OsO₄(OH)⁻ (aq), trigonal bipyramidal, singlet by B3LYP-D4/C-PCM with 12 explicit outer waters => mean bond length from Os to oxo 1.724 Å, mean bond length from Os to hydroxide 2.192 Å, mean number of hydrogen bonds donated to the outer waters 0.7, mean number of hydrogen bonds accepted from the outer waters 3.7